Simulation summary

We ran r2SCAN+SOC on a neutral Al vacancy in LaAl2Si2 (space group I4/mmm) (45-atom cell, from the pure elements) (remark: doubtful) and found that its E_form is -0.14 eV.

We ran r²SCAN on a neutral gallium vacancy (V(Ga)) (site 2 of 2) in Ga2Ba5Sb (space group #69) (pure-element reservoirs, 32-atom supercell) and found that its E_form is 1.37 eV.

We ran AM05 on a neutral ytterbium vacancy (V(Yb)) in AuNi4Yb (space group #216) (pure-element reservoirs, 24-atom supercell) (remark: doubtful: it includes the strain energy of another functional's geometry) and found that its E_form is 4.60 eV.

We ran vdW-DF3-opt2 on a neutral N interstitial in ZrTiN (space group C2/m) (36-atom cell, from the pure elements) (remark: doubtful: it includes the strain energy of another functional's geometry) and found that its E_form is -4.08 eV.

We ran GGA-PBEsol on neutral oxygen at an interstitial site (O(i)) in Cd4Mg2S3Se3 (space group #156) (pure-element reservoirs, 36-atom supercell) and found that its E_form is -0.51 eV.

When neutral antisite calcium on the barium sublattice (Ca(Ba)) (next to 2 Ba, 8 Ca and 4 Sr) in Ca5Sr2Ba5 (space group #12) (pure-element reservoirs, 36-atom supercell) is calculated with HSE (remark: doubtful: it includes the strain energy of another functional's geometry), the E_form is 0.11 eV.

We ran HSE06+D3(BJ) on a neutral O interstitial in Nb2W2S7Te (space group P3m1) (36-atom cell, from the pure elements) (remark: doubtful: it includes the strain energy of another functional's geometry) and found that its E_form is -2.28 eV.

We ran r²SCAN on neutral antisite iron on the gallium sublattice (Fe(Ga)) in Ga2Fe6B (space group #157) (pure-element reservoirs, 27-atom supercell) and found that its E_form is 0.91 eV.

When a neutral Al vacancy (next to 1 As and 3 P) in Ga2AlPAs2 (space group P3m1) (48-atom cell, from the pure elements) is calculated with GGA-PBEsol (remark: doubtful), the E_form is 4.29 eV.

We ran r2SCAN+rVV10 on a neutral Pb vacancy (next to 3 S, 2 Se and 1 Te) in Pb8S5SeTe2 (space group P2/m) (32-atom cell, from the pure elements) and found that its E_form is 2.50 eV.

When neutral antisite phosphorus on the niobium sublattice (P(Nb)) (site 3 of 3) in Nb4Ta2As3P3 (space group #5) (pure-element reservoirs, 36-atom supercell) is calculated with r²SCAN, the E_form is 4.15 eV.

When neutral antisite copper on the silicon sublattice (Cu(Si)) in Cu2SiSe4 (space group #121) (pure-element reservoirs, 35-atom supercell) is calculated with LDA (remark: doubtful: it includes the strain energy of another functional's geometry), the E_form is 1.99 eV.

When neutral antisite palladium on the magnesium sublattice (Pd(Mg)) in Pd4MgSb (space group #12) (pure-element reservoirs, 36-atom supercell) is calculated with PET-OMat-S (machine-learned potential), the E_form is 1.11 eV.

When a neutral lattice vacancy (V(P)) (site 4 of 4) in phosphorus (space group #38) (pure-element reservoirs, 24-atom supercell) is calculated with r2SCAN+D3(BJ), the E_form is 1.80 eV.

We ran GGA-PBEsol on a neutral fluorine vacancy (V(F)) (site 1 of 3) in TiBaF5 (space group #15) (pure-element reservoirs, 42-atom supercell) and found that its E_form is 6.00 eV.

We ran vdW-DF3-opt2 on a neutral magnesium vacancy (V(Mg)) in YMg3 (space group #221) (yttrium-rich, 32 atoms/cell) (remark: doubtful: it includes the strain energy of another functional's geometry) and found that its E_form is 1.29 eV.

When neutral hydrogen at an interstitial site (H(i)) in GaMnLa3S7 (space group #173) (pure-element reservoirs, 24-atom supercell) is calculated with r2SCAN+rVV10 (remark: not the ground state), the E_form is 1.81 eV.

We ran rev-vdW-DF2 on a neutral Ca vacancy (next to 10 Al and 3 Pd) in Ca2PdCuAl4 (space group Amm2) (32-atom cell, from the pure elements) (remark: doubtful: it includes the strain energy of another functional's geometry) and found that its E_form is 2.59 eV.

We ran HSE on a neutral nitrogen vacancy (V(N)) (site 3 of 5) in ordered In0.5Ga0.5N (space group #38) (pure-element reservoirs, 32-atom supercell) (remark: doubtful: it includes the strain energy of another functional's geometry) and found that its E_form is 1.92 eV.

When a neutral calcium vacancy (V(Ca)) (4-fold site) in Zn2Ca3Sr2 (space group #2) (pure-element reservoirs, 35-atom supercell) is calculated with r2SCAN+rVV10 (remark: doubtful: it includes the strain energy of another functional's geometry), the E_form is 1.35 eV.

When a neutral Ru interstitial in Ru3Pd2Ni3Ge8 (space group Pm) (32-atom cell, from the pure elements) is calculated with HSE (remark: doubtful: it includes the strain energy of another functional's geometry), the E_form is 2.50 eV.

We ran SevenNet-0 (machine-learned potential) on a neutral carbon vacancy (V(C)) (site 3 of 3) in Hf3Ti2C3N2 (space group #160) (pure-element reservoirs, 40-atom supercell) and found that its E_form is 1.55 eV.

We ran GGA-PBEsol on neutral antisite scandium on the yttrium sublattice (Sc(Y)) in PtRhScY (space group #99) (pure-element reservoirs, 32-atom supercell) and found that its E_form is -0.13 eV.

When neutral hydrogen at an interstitial site (H(i)) in Zn5Cd2S7 (space group #160) (pure-element reservoirs, 42-atom supercell) is calculated with HSE (remark: doubtful: it includes the strain energy of another functional's geometry), the E_form is 2.56 eV.

We ran LDA on a neutral calcium vacancy (V(Ca)) in TiCa2O4 (space group #70) (pure-element reservoirs, 28-atom supercell) (remark: doubtful: it includes the strain energy of another functional's geometry) and found that its E_form is 10.13 eV.

We ran r2SCAN+D3(BJ)-ATM on a neutral Ag vacancy (next to 9 Ag and 3 Au) in Au3Ag7Al (space group P3) (33-atom cell, from the pure elements) and found that its E_form is 0.69 eV.

When a neutral zinc interstitial (Zn(i)) in Sn3ZnPt4Ca2 (space group #115) (pure-element reservoirs, 30-atom supercell) is calculated with optB88-vdW (remark: doubtful: it includes the strain energy of another functional's geometry), the E_form is 1.17 eV.

When a neutral O vacancy in Ba2SrMgO (space group P4/mmm) (30-atom cell, from the pure elements) is calculated with LDA (remark: doubtful: it includes the strain energy of another functional's geometry), the E_form is 6.12 eV.

We ran GGA-PBEsol on neutral antisite palladium on the germanium sublattice (Pd(Ge)) in Pd6Ca2Ge3 (space group #157) (pure-element reservoirs, 33-atom supercell) and found that its E_form is 1.51 eV.

We ran HSE on neutral antisite titanium on the tantalum sublattice (Ti(Ta)) in SnTaTi2 (space group #131) (pure-element reservoirs, 32-atom supercell) (remark: doubtful: it includes the strain energy of another functional's geometry) and found that its E_form is -0.44 eV.

We ran MACE-MPA-0 (machine-learned potential) on a neutral gallium vacancy (V(Ga)) (5-fold site) in Ga5Cu6Hf3 (space group #12) (pure-element reservoirs, 28-atom supercell) and found that its E_form is 1.77 eV.

When a neutral radium interstitial (Ra(i)) in SrRaBr4 (space group #166) (pure-element reservoirs, 24-atom supercell) is calculated with HSE (remark: doubtful: it includes the strain energy of another functional's geometry), the E_form is 2.34 eV.